Simulation summary

With r2SCAN+rVV10, we obtain for MgPtTe2 in Immm a ħω_p (intraband, unscreened) of 1.52 eV, a minimum Drude plasma frequency over polarization directions of 1.02 eV, a first (lowest) plasmon energy of 0.63 eV, an interband threshold energy Eib of 1.62 eV, an energy width of the transparent range above the plasmon of 0.99 eV and a fraction of incident sunlight absorbed by an opaque specimen of 62 %.